Calculated properties

Calculations on LaGaTe2 (space group P21/m, monoclinic) with r2SCAN+rVV10 yield a G of 33 GPa and a Young's modulus of 81 GPa. Calculations on the (11-21) face of W2Co3Ge (space group P63/mmc, hexagonal) (spin polarization neglected) with DFT (PBEsol) yield a specific surface energy of 2.99 J m-2.